Computed values

- Mg2Ti5C3 in R-3m: RPA on RPBE's orbitals, for r2SCAN's lowest face surface energy in the random phase approximation 1.48 J m⁻²
- half-Heusler LiInGe in F-43m: RPA on RPBE's orbitals, for r2SCAN+rVV10's lowest face surface energy in the random phase approximation 0.81 J m⁻²
- HfZn2Al in P4/mmm: RPA on RPBE's orbitals, for r2SCAN's lowest face surface energy in the random phase approximation 1.87 J m⁻²
- Li2PtO2 in Immm: RPA on RPBE's orbitals, for r2SCAN's lowest face surface energy in the random phase approximation 0.71 J m⁻²
- antifluorite Mg2Ge in Fm-3m: RPA on RPBE's orbitals, for r2SCAN+rVV10's lowest face surface energy in the random phase approximation 0.69 J m⁻²
- rock salt ThC: RPA on RPBE's orbitals, for r2SCAN's lowest face surface energy in the random phase approximation 1.19 J m⁻²
- CsCl-type LaTl in Pm-3m: RPA on RPBE's orbitals, for r2SCAN's lowest face surface energy in the random phase approximation 0.98 J m⁻²
- Ho3CBi in Pm-3m: RPA on RPBE's orbitals, for r2SCAN+rVV10's lowest face surface energy in the random phase approximation 0.94 J m⁻²
- ThNi2Si2 in I4/mmm: RPA on RPBE's orbitals, for r2SCAN's lowest face surface energy in the random phase approximation 1.77 J m⁻²
- CsCl-type LaIn in Pm-3m: RPA on RPBE's orbitals, for r2SCAN's lowest face surface energy in the random phase approximation 1.03 J m⁻²
- MoAl in P4/nmm: RPA on RPBE's orbitals, for r2SCAN's lowest face surface energy in the random phase approximation 1.33 J m⁻²
- Ta3NbC4 in Cmmm: RPA on RPBE's orbitals, for r2SCAN's lowest face surface energy in the random phase approximation 1.95 J m⁻²
- K2NiF4-type Ca2GeO4: RPA on RPBE's orbitals, for r2SCAN+rVV10's lowest face surface energy in the random phase approximation 1.04 J m⁻²
- CaNi2As2 in I4/mmm: RPA on RPBE's orbitals, for r2SCAN+rVV10's lowest face surface energy in the random phase approximation 0.84 J m⁻²
- CsCl-type LuZn: RPA on RPBE's orbitals, for r2SCAN's lowest face surface energy in the random phase approximation 1.36 J m⁻²
- SrB6 in Pm-3m: RPA on RPBE's orbitals, for r2SCAN's lowest face surface energy in the random phase approximation 2.22 J m⁻²
- wurtzite MgSe in P63mc: RPA on RPBE's orbitals, for r2SCAN+rVV10's lowest face surface energy in the random phase approximation 0.56 J m⁻²
- Ruddlesden-Popper Ba2ZrO4 in I4/mmm: RPA on RPBE's orbitals, for r2SCAN's lowest face surface energy in the random phase approximation 0.67 J m⁻²
- B1 TiC: RPA on RPBE's orbitals, for r2SCAN+rVV10's lowest face surface energy in the random phase approximation 2.04 J m⁻²
- NaLaPb2 in P4/mmm: RPA on RPBE's orbitals, for r2SCAN's lowest face surface energy in the random phase approximation 0.70 J m⁻²
- MgRu2Sb in Fm-3m: RPA on RPBE's orbitals, for r2SCAN+rVV10's lowest face surface energy in the random phase approximation 1.88 J m⁻²
- Os3PtAl4 in Pmmm: RPA on RPBE's orbitals, for r2SCAN's lowest face surface energy in the random phase approximation 2.57 J m⁻²
- LiSiB in F-43m: RPA on RPBE's orbitals, for r2SCAN+rVV10's lowest face surface energy in the random phase approximation 1.88 J m⁻²
- Mo3N2 in R-3m: RPA on RPBE's orbitals, for r2SCAN's lowest face surface energy in the random phase approximation 2.92 J m⁻²
- LuRh3C in Pm-3m: RPA on RPBE's orbitals, for r2SCAN+rVV10's lowest face surface energy in the random phase approximation 2.19 J m⁻²
- ZrIrSb in F-43m: RPA on RPBE's orbitals, for r2SCAN's lowest face surface energy in the random phase approximation 1.98 J m⁻²
- fluorite-type CoSi2: RPA on RPBE's orbitals, for r2SCAN's lowest face surface energy in the random phase approximation 1.74 J m⁻²
- LaCu2Ga3 in P6/mmm: RPA on RPBE's orbitals, for r2SCAN's lowest face surface energy in the random phase approximation 1.19 J m⁻²
- NiRuGa2 in P4/mmm: RPA on RPBE's orbitals, for r2SCAN's lowest face surface energy in the random phase approximation 1.70 J m⁻²
- Mg2NCl in R-3m: RPA on RPBE's orbitals, for r2SCAN+rVV10's lowest face surface energy in the random phase approximation 0.50 J m⁻²
- TiMoTc in Cmcm: RPA on RPBE's orbitals, for r2SCAN+rVV10's lowest face surface energy in the random phase approximation 3.09 J m⁻²
- HfNbB2 in Amm2: RPA on RPBE's orbitals, for r2SCAN+rVV10's lowest face surface energy in the random phase approximation 2.82 J m⁻²